DFT results

gas-phase dissociative ionization e⁻ + ScCl2(OEt) → ScCl2 + OEt⁺ (rearranged) + 2 e⁻ / PBE0-D3(BJ)//ωB97X-D3(BJ) (remark: not checked against measurements) / 0 K thermochemical limit for the reaction: 11.37 eV
the gas-phase ion-pair formation e⁻ + BCl2I → BCl2⁺ + I⁻ + e⁻ / B2GP-PLYP-D3(BJ)//ωB97X-D3(BJ) (remark: not checked against measurements) / 0 K thermochemical limit for the reaction: 7.77 eV
the gas-phase dissociative ionization e⁻ + NMe2Pr → (CH3)2NCHCH2CH3⁺ + H + 2 e⁻, parent molecule: N,N-dimethylpropylamine / PBE0-D3(BJ)//ωB97X-D3(BJ) / 0 K thermochemical limit for the reaction: 8.81 eV
gas-phase ion-pair formation e⁻ + PdMe2 → PdMe⁺ + CH3⁻ + e⁻ / PBE0-D3(BJ)//ωB97X-D3(BJ) (remark: not checked against measurements) / 0 K thermochemical limit for the reaction: 10.15 eV
Ca(O2CH)⁻ + O2CH channel of dissociative attachment to Ca(O2CH)2 in the gas phase / r2SCAN-D4//ωB97X-D3(BJ) (remark: not checked against measurements) / 0 K thermochemical limit for the reaction: 4.84 eV
gas-phase dissociative electron attachment e⁻ + Te(iPr)Cl → TeCl⁻ + iPr / PBE0-D3(BJ)//ωB97X-D3(BJ) (remark: not checked against measurements) / 0 K thermochemical limit for the reaction: -0.21 eV
reaction PH(NH2)(g) + e⁻ → PH⁺(g) + NH2(g) + 2e⁻ / CCSD(T)//ωB97X-D3(BJ) (remark: not checked against measurements; a structure keeps a stray imaginary mode) / 0 K thermochemical limit for the reaction: 13.35 eV
gas-phase ion-pair formation e⁻ + MoCp(OH)2 → MoCp(OH)⁺ + OH⁻ + e⁻ / ωB97M-V//ωB97X-D3(BJ) (remark: not checked against measurements; a ground state's spin is unsure) / 0 K thermochemical limit for the reaction: 8.25 eV